PET-MAD-S 1.6 (machine-learned potential) predicts that the (112̄0) surface of CuPt-ordered InGaP₂ (6.0 Å film) has an E_surf of 0.79 J m⁻².